First-principles data

MgCdSeTe in R3m
functional: HSE06
computed smallest direct gap: 1.811 eV
hole mass (harmonic mean over directions): 0.312 m_e

BiAs₃Se₆ in P2₁/m
functional: r2SCAN
computed smallest direct gap: 0.955 eV

KNaMoO2F4 in P4/nmm, (100) surface, 12.0 Å film
functional: BLYP
remark: doubtful: the cells may differ in a second way, such as a distortion that only some of them made, so their differences needn't come from the stated change
computed smallest direct gap: 3.017 eV

SrCuP in P6̄m2, (112̄0) surface, 10.1 Å film
functional: PBEsol
remark: doubtful: the gap is so narrow that the bands may be crossed or inverted
computed smallest direct gap: 0.103 eV

CsOsNO₃ in Pnma, (0 1 0) surface, 7.3 Å film
functional: HISS+SOC
computed smallest direct gap: 5.125 eV

La₃NPBi in P2₁/m, (0 1 0) surface, 4.3 Å film
functional: r2SCAN+SOC
computed smallest direct gap: 0.496 eV

Ba₂Zn₂O₂SeTe in P3m1, (112̄0) surface, 8.4 Å film
functional: HSE06
computed smallest direct gap: 3.032 eV

Ge3Si in I-42d, (110) surface, 11.9 Å film, hydrogen-capped
functional: r2SCAN
computed smallest direct gap: 1.223 eV

Al₆P₅Sb in C2, (1 0 0) surface, 17.7 Å film
functional: HSE06
computed smallest direct gap: 1.448 eV

HfZrSSe3 in Cm
functional: HISS
computed smallest direct gap: 1.549 eV

Cd2ZnSeTe2 in I-4m2, (100) surface, 6.6 Å film
functional: HSEsol
computed smallest direct gap: 2.167 eV

K₂CdGeO₄ in I4̄
functional: HSE06
computed smallest direct gap: 4.091 eV

Sr2In2O5 in C2/m, (100) surface, 14.4 Å film
functional: HSE06
computed smallest direct gap: 3.215 eV

NiAs-type BaO in P6₃/mmc, (101̄0) surface, 16.2 Å film
functional: HISS
computed smallest direct gap: 2.186 eV
measured: bulk BaO (NaCl type, Fm-3m): smallest direct gap 3.98 eV (single crystal, 2 K, direct gap at X point)

Sn₂PtS₄Se₂ in Cm, free-standing 2D crystal, 1 layer
functional: HISS
computed smallest direct gap: 2.551 eV
hole mass (harmonic mean over directions): 0.393 m_e

SrAu₂SnS₄ in I222
functional: HSE06
computed smallest direct gap: 2.330 eV